First-principles data

compound, space group, case, method, remark, E_surf [J/m^2]
Nb6Ni16Ge3As4, R-3m, "(0001) surface, no spin", DFT-r2SCAN, -, 1.85
Sc3SeS2, Immm, (010) surface, DFT-r2SCAN, -, 0.50
CsOsO4 (cesium osmium oxide), "Pbcn, #60", (111)-oriented surface, r2SCAN+rVV10, perhaps lowered by a distortion, 0.15
MoSiO5, "P212121, #19", (100)-oriented surface, r2SCAN+U+rVV10, -, 1.08
BC7, "P63/mmc, #194", (0001)-oriented surface, r2SCAN+D4, -, 0.21
LaGeSe4, "P21/m, #11", (001)-oriented surface, r2SCAN+D4, -, 0.16
Ir2Ga, Pm, (001) surface, DFT-r2SCAN, -, 1.74
Pd2CuB (palladium copper boride), "Cmcm, #63", (010)-oriented surface, DFT-r2SCAN, -, 1.61
ZrTaVCo3Sn2Bi, Cm, "(310) surface, no spin", DFT-r2SCAN, may be polar, 2.09
InCl, Pm-3m, (310) surface, r2SCAN+rVV10, perhaps lowered by a distortion, 0.19
InTi4N5 (indium titanium nitride), "R-3m, #166", "(0001)-oriented surface, another cut of the same face", DFT-r2SCAN, -, 0.73
calcium nitride bromide, "R-3m, #166", (10-14)-oriented surface, DFT-r2SCAN, -, 0.50
K2ZnSe2, Ibam, (010) surface, DFT-r2SCAN, -, 0.20
Zr4TiGe3 (zirconium titanium germanide), "I4/mcm, #140", (101)-oriented surface, DFT-r2SCAN, -, 1.79
Ti2Co2GeTe, "I-42d, #122", "(100)-oriented surface, ISPIN = 1", DFT-r2SCAN, -, 2.05
AgAu2TaTe4 (silver gold tantalum telluride), "P3m1, #156", (10-11)-oriented surface, r2SCAN+rVV10, perhaps lowered by a distortion, 0.31
Al5P3Te3, "Cc, #9", (010)-oriented surface, DFT-r2SCAN, -, 0.61
TiAl2Si (titanium aluminum silicide), "P42/mmc, #131", (111)-oriented surface, DFT-r2SCAN, -, 1.44
Th-Ni compound ThNi3, "Pmma, #51", "(001)-oriented surface, ISPIN = 1", r2SCAN+rVV10, -, 1.67
Ta7B2C6, "P63/mmc, #194", (0001)-oriented surface, DFT-r2SCAN, -, 2.94
Ca7In2O10 (calcium indium oxide), "P-1, #2", (103)-oriented surface, DFT-r2SCAN, -, 0.73
Ti-Ag-Al compound TiAgAl, "P2/m, #10", (001)-oriented surface, DFT-r2SCAN, -, 1.00
CuHg2GaS4 (copper mercury gallium sulfide), "I-4, #82", (102)-oriented surface, DFT-r2SCAN, -, 0.39
ordered CuIn0.5Al0.5SeS, "P1, #1", (010)-oriented surface, DFT-r2SCAN, -, 0.46